MgPt4Zn3 in P4/mmm
functional: r2SCAN
formation energy: -0.71 eV/atom

orthorhombic AsOsP₃Si₂ in Cmc2₁
functional: r2SCAN
average volume per atom: 17.0 Å³ per atom

monoclinic Li₂Ca₂BeO₄ (lithium calcium beryllium oxide) in C2/m
functional: r2SCAN
net magnetic moment μ: 0.00 μB/atom

orthorhombic AsKMn₄Se₃ in Pmc2₁
functional: r2SCAN
formation energy: -0.83 eV/atom

monoclinic Br₂P₂S₆ in C2
functional: r²SCAN+D4
formation energy: -0.19 eV/atom

rhombohedral intermetallic Ca₄Y₂Mg₃Al₉ in R-3m
functional: r2SCAN
net magnetic moment μ: 0.00 μB/atom

Cs5Rb3Ca4Cl16 in Pmc21
functional: r²SCAN+rVV10
average volume per atom: 33.9 Å³ per atom

tetragonal NaYBe₄N₄ (sodium yttrium beryllium nitride) in I4/mcm
functional: r2SCAN
crystal density: 3.19 g/cm3
E_hull (compound itself excluded from the hull): 24 meV/atom
cohesive energy: 5.16 eV/atom

trigonal GdNi₅H₃ (gadolinium nickel hydride) in P31m
functional: r2SCAN
net magnetic moment μ: 0.00 μB/atom

LaBC5 in I41md
functional: PET-MAD, harmonic (on a structure that the potential relaxed and DFT didn't)
frequency of the softest zone-centre optic mode with a machine-learning interatomic potential (negative when imaginary): 99 cm⁻¹
maximum phonon frequency at Γ from a machine-learned interatomic potential (no NAC): 1219 cm⁻¹
lowest phonon frequency at cell-doubling wavevectors from a machine-learning potential (negative if imaginary): 45 cm⁻¹
MLIP minimum phonon frequency ω_min (negative if imaginary, otherwise 0): 0 cm⁻¹
maximum phonon frequency (machine-learning potential): 1219 cm⁻¹
average phonon frequency from a machine-learning interatomic potential: 627 cm⁻¹

CsAgF5 in P21
functional: r²SCAN+rVV10
largest local moment: 0.35 μ_B
magnetic polarization J: 0.00 T

orthorhombic BaCuSScTe₂ in Cmcm
functional: HSE06
calculated band gap: 1.08 eV

rhombohedral intermetallic Gd₂LuPd₂ in R-3
functional: r2SCAN
crystal density: 9.61 g/cm3
E_hull (compound itself excluded from the hull): 16 meV/atom
cohesive energy: 4.83 eV/atom
D(E_F): 0.71 per eV per atom

TlC8F in P3, no spin
functional: r²SCAN+rVV10
calculated band gap: 0.08 eV

LiSc2AuSn2 in I-42d
functional: r2SCAN
bulk modulus B_0: 73 GPa

monoclinic NaCa₂ReH₆ (sodium calcium rhenium hydride) in P2₁/c
functional: r2SCAN
average volume per atom: 10.8 Å³ per atom